Formula, Case, Method, Remark, Areal number density of film Zr to electrode Al contacts [per nm²], Shortest contact distance between film Zr and electrode Al atoms [Å], "Average Zr–Al contact length (Zr in the film, Al in the electrode) [Å]", Areal number density of film Hf to electrode Al contacts [per nm²], Shortest contact distance between film Hf and electrode Al atoms [Å], "Average Hf–Al contact length (Hf in the film, Al in the electrode) [Å]"
polar o-phase (Pca21) Hf0.5Zr0.5O2(001) with RuAl(110) top and bottom contacts shorted together, "8 cation planes thick, ordered alloy, CsCl-type RuAl strained to fit the film, abrupt single-domain model, polarization counted from cubic fluorite, with 1/2 O removed and 1/2 N added for each outermost cation at its top interface, polarized toward the top interface, at the interface that the polarization points away from", r²SCAN+rVV10, not checked against measurements, 2.5, 2.94, 2.97, 5.0, 3.07, 3.24